Calculated properties

Task: estimate the HSE06 on r2SCAN+rVV10 geometries result for polar orthorhombic (Pca21) Hf0.5Zr0.5O2 with S on 3.12% of the anion sites (σ = 0, one Hf16Zr16O62S2 SQS supercell, coherent polarization reversal with polar/spacer layer exchange).
Answer: calculated electronic band gap (at the transition state) 3.85 eV